Simulation summary

Calculations on BaSr3Cu (Pm-3m) with r²SCAN yield a distance between the nearest strontium and copper atoms of 3.11 Å and a distance between the nearest barium and strontium atoms of 4.39 Å.